formula; space group; functional; density ρ [g/cm^3]; decomposition energy (negative if stable) [meV per atom]; cohesive energy [eV/atom]
Ti₈Hf₃GdO₂₃Cl; P1; r²SCAN; 5.67; 83; 6.90